We ran DFT-r2SCAN on Rh₂Sb₂Sr (space group C2/m) and found that its compression modulus is 75 GPa.

When Rb2Zn3BeF12 (space group R-3m) is calculated with DFT-r2SCAN, the cell volume per atom is 13.6 Å^3/atom.